First-principles data

formula & symmetry & system & functional & remark & result \\
\hline
hydroxylated rutile SnO2(110) with terminal OH at 4.7 nm⁻² and bridging OH at 4.7 nm⁻² & - & reaction O-Sn(NMe2)3* → O-SnH(NMe2)2* + MeN=CH2 (β-hydride elimination; following O-H* + Sn(NMe2)4 → O-Sn(NMe2)3* + HNMe2; the grafted Sn is bonded to one O and one OH of the surface), 1.29 nm² cell & HSE06-D3(BJ)//r2SCAN+rVV10 & not checked against measurements; other bonds change too; sensitive to the slab's thickness & E_rxn to fully separated products 1.25 eV; reaction energy to the adsorbed products, before desorption 0.66 eV; energy required to desorb the gaseous product 0.59 eV \\
XeF2 adsorption on Si0.5Ge0.5(100), each dimer OH-terminated at Si and H-terminated at Ge, in an alternating (zigzag) arrangement along the row & - & coverage 0.82 per nm², intact & rev-vdW-DF2//r2SCAN+rVV10 & not checked against measurements; one random arrangement of the alloy; at best metastable, as a reacted form is lower in r2SCAN+rVV10 & energy of adsorption, negative when adsorption is favorable -0.37 eV \\
unsupported (011) nanosheet comprising 8 cationic layers of orthorhombic Pca21-Hf0.5Zr0.5O2 & - & polar axis c, Hf and Zr in alternate planes, with 2 × (F⁻ added on the positive face and O replaced by F on the negative face) per 37 Å² cell, faces named by its polarization as cut & r2SCAN+rVV10 & not checked against measurements; the film left that phase as it relaxed, and what it became depends on the search & excess stress per surface in the direction of the 5.25 Å cell edge (positive values tensile) -2.51 N/m; excess stress per surface transverse to the 5.25 Å cell edge (positive values tensile) 2.03 N/m; unsigned excess shear stress τ per film face along the cell's 5.25 Å side 0.23 N/m \\
Pca21-phase Hf0.5Zr0.5O2 with Mo on 12.5% and vacancies on 6.25% of the cation sites, the vacancies compensating the dopant charge & - & stress-free, one quasi-random Zr14Hf12Mo4O64 cell & r2SCAN+rVV10 & - & orientationally averaged static dielectric constant, clamped cell 27.8; εa at fixed strain (static, long axis) 23.1; b-axis static k value at fixed strain 27.8; εcc(0) at fixed strain, c being the polar axis 32.5 \\
AlHF2 adsorbed on the Ru (0001) facet & - & - & detailed balance with unit sticking on RPBE//rev-vdW-DF2 & the same calculation in rev-vdW-DF2 missed its lab check on binding energies & log10 of the rate constant for desorption in s⁻¹ at 200 °C -1.6; log10 of the rate constant for desorption in s⁻¹ at 300 °C 1.6; log10 of the rate constant for desorption in s⁻¹ at 400 °C 3.7 \\
amorphous multicomponent oxide with In, Ga and Zn cations in a mole ratio of 3:1:1 & - & O atom (bonded to 3 In; 2.93 Å from the defect) at an O vacancy holding one H (charge +1; as H on metal; the missing O was bonded to 1 In and 3 Zn; nearest metals Zn at 2.0 Å, Zn at 2.1 Å, Zn at 2.4 Å, In at 2.5 Å and In at 3.0 Å) & HSE06 on r2SCAN geometries & such values missed their lab check; a learned potential made the glass & ¹⁷O quadrupole coupling constant (C_Q) 5.05 MHz \\
monoclinic HfO2(-111) bearing 2.3 terminal and 2.3 bridging OH groups per nm², after uptake of 0.8 HCl per nm² & - & 1.31 nm² cell & RPBE//r2SCAN+rVV10 & - & vacuum potential energy step change from the unmodified surface, relative to the deep-slab potential 0.25 eV \\
reaction Ti(CH3)2Cp2* → Ti(cyclo[CCHCHCHCH])(CH3)2(Cp)* + H* on Si-terminated C54-TiSi2(111) precovered with 17.6 Ti per nm² & - & 1.82 nm² cell & harmonic transition-state theory on optB88-vdW//rev-vdW-DF2 & the same calculation in rev-vdW-DF2 missed its lab check on clean surfaces' barriers; the program warned about an electronic state; the barrier may be too low, as DFT didn't follow the whole path; may be too fast, as any rise to the separated fragments isn't counted & log10 of the reaction probability per incident gas molecule at 300 °C 0.0 \\
an isolated pair of neutral Mn and Sb atoms & - & lowest electronic state found, spin-unrestricted & scalar-relativistic LDA & unlike r2SCAN's & number of spin-up minus spin-down electrons with the atoms 0.3 Å apart 2; number of spin-up minus spin-down electrons with the atoms 0.6 Å apart 0.00; number of spin-up minus spin-down electrons with the atoms 1.2 Å apart 0.00; number of spin-up minus spin-down electrons with the atoms 1.3 Å apart 0.00; number of spin-up minus spin-down electrons with the atoms 1.4 Å apart 2; number of spin-up minus spin-down electrons with the atoms 1.5 Å apart 2 \\
gaseous AsMe2(OiPr) & - & - & PBE0-D3(BJ) & - & dipole moment μ 0.58 D; HOMO eigenvalue -6.72 eV; calculated E_gap (HOMO-LUMO) 6.58 eV; ZPE 451.4 kJ mol⁻¹; standard molar entropy at 298 K 427 J/(mol K); harmonic wavenumber of the strongest infrared band 1000 1/cm \\
PtO2 adsorbed on the Pt (111) facet & - & - & r2SCAN+rVV10//rev-vdW-DF2 & the same calculation in rev-vdW-DF2 missed its lab check on binding energies & adsorption Gibbs free energy ΔG_ads(T, p) at T = 200 °C and p = 10 Pa, harmonic approximation -2.33 eV; adsorption Gibbs free energy ΔG_ads(T, p) at T = 300 °C and p = 10 Pa, harmonic approximation -2.06 eV; adsorption Gibbs free energy ΔG_ads(T, p) at T = 400 °C and p = 10 Pa, harmonic approximation -1.80 eV \\
adsorbed HfCl4 on clean NiO(100) & - & coverage 0.73 per nm², intact & r2SCAN+rVV10 & not checked against measurements; no Hubbard U & energy of adsorption, negative when adsorption is favorable -2.96 eV \\
tetragonal barium metatitanate & P4mm & copper-for-titanium substitution (CuTi) & r2SCAN with HSE06 band edges & the perfect host is probably unstable at 0 K; less sure for a partly filled d or f shell; the host's gap is unsure; this method missed its lab check & transition level ε(2-/1-) measured from the VBM 1.19 eV; transition level ε(2-/1-) measured down from the CBM 2.12 eV; transition level ε(3-/2-) measured from the VBM 2.60 eV; transition level ε(3-/2-) measured down from the CBM 0.70 eV \\
bromellite (beryllium monoxide) & - & complex of an oxygen vacancy and a beryllium vacancy (VO–VBe), charge 0 & DFT-r2SCAN & such values missed their lab check & O 1s BE(defective) − BE(pristine), initial state only, 2-atom mean for the lower-valued of 2 kinds of site at 2.2 Å from the defect centre -1.79 eV; initial-state ΔEB(O 1s) w.r.t. perfect crystal (one atom at r = 2.2 Å from defect center, higher-valued of 2 site types at this r) -1.68 eV; ΔEB(O 1s) relative to the perfect crystal (initial state, mean of 2 atoms 3.4 Å from the defect centre) 0.66 eV \\
alpha-Al2O3 & R-3c & In on Al's site, charge -1, spin 1/2, about C3 symmetry, nucleus: O with 3 Al at 1.80 to 1.90 Å and 1 In at 2.10 Å, 2.1 Å from the atom with the most spin, mean of 3 alike & DD-PBE0 on HSE06 geometries & this charge is never the stable one; the sign means little, as η is near 1 & ¹⁷O quadrupole coupling constant 2.20 MHz \\
rutile-structured TiO2 with 1 nitrogen substituted for oxygen and 1 interstitially incorporated hydrogen per 16 formula units & - & lowest arrangement found, stress-free, space group Cm, the ideal rutile cell's axes a ≤ b & DFT (LDA) & not checked against measurements; the rutile cell can't hold a distortion that may lower it & cell parameter a 4.521 Å; b 4.600 Å; lattice constant c 2.923 Å; V per formula unit 30.40 Å^3; largest departure of a unit-cell angle from 90° 0.1 ° \\
HN(CH3)2* → N(CH3)2* + H* on W(110) & - & - & rev-vdW-DF2 & not checked against measurements & reaction energy with each species adsorbed separately -0.73 eV \\
O-vacancy defect in low-density a-InGaZnO4 (5.24 g cm⁻³) & - & mean over sites & DFT-HSE06 & a learned potential made the glass; probably too shallow; leaves out levels buried in the valence band, so may be too shallow & occupied defect Kohn–Sham eigenvalue relative to the CBM, charge 0 -1.71 eV \\
V-doped 2H-WS2 (P63/mmc) with 4.17% of W sites substituted (7.7×10²⁰ cm⁻³) & - & bulk layered crystal, periodic array of neutral dopants, at the undoped r2SCAN+rVV10 lattice, no spin-orbit coupling & TASK on r2SCAN+rVV10 geometries & not checked against measurements & hole–dopant scattering potential (rms matrix element × cell volume) for states 0.66 Å⁻¹ apart and 0.67 eV from the band edge 92 eV Å³ \\
amorphous In-Ga-Zn oxide (In:Ga:Zn = 5:1:6) & - & O atom (bonded to 2 In and 1 Zn; to 2 In, 1 Ga and 1 Zn without the defect; 2.67 Å from the defect) at an O vacancy holding one H (charge -1; as H on metal; the missing O was bonded to 1 In, 1 Ga and 2 Zn; nearest metals Zn at 2.0 Å, In at 2.1 Å, Zn at 2.3 Å, Ga at 2.4 Å and Zn at 2.9 Å) & DFT-r2SCAN & not checked against measurements; a learned potential made the glass; it may ionize in a larger cell; metals trap two of the electrons, and in HSE06 such forms are almost never as stable as charge +1; without the cell's charged background, about 0.2 eV higher per unit of positive charge; with the core hole its sign may differ & initial-state chemical shift of the O 1s binding energy from its mean in the defect-free film -0.33 eV; initial-state O 1s core-level shift (CLS) from the same atom's binding energy in the pristine structure -0.42 eV \\
diamond cubic Si & Fd-3m & vacancy of Si next to interstitial H, net spin 1 μB at charge 0 and 2 μB at charge -1 & DD-r2SCAN & the spin is unsure; such values missed their lab check & Eem for electron capture at q = 0 (vertical, if radiative) 0.19 eV; vertical photoionisation energy for electron release from charge state -1 0.59 eV; vertical luminescence energy for valence-band hole capture, initial defect charge -1 0.56 eV; E_opt (vertical), hole photoionization to the valence band from charge 0 0.96 eV \\
the reaction SiCH3* → CH3* + Si* on Si-terminated Mo3Si(110) & - & - & rev-vdW-DF2 & not checked against measurements & reaction energy with each species adsorbed separately 0.12 eV \\
gaseous GeH2Cl & - & name: chlorogermyl radical & r2SCAN-D4//ωB97X-D3(BJ) & not checked against measurements & vertical ionisation energy (VIE) 9.03 eV; IP_ad 8.11 eV; EA_vert 1.42 eV; adiabatic electron affinity EA_ad 2.23 eV; VDE (anion) 2.79 eV \\
wurtzite AlN with Y on 16.7% of the cation sites & - & (0001) film at +2% biaxial strain, one quasi-random Al40Y8N48 cell & r2SCAN+rVV10 & - & average QTAIM atomic charge of Al 2.49 e; average QTAIM atomic charge of Y 1.99 e; average QTAIM atomic charge of N -2.40 e \\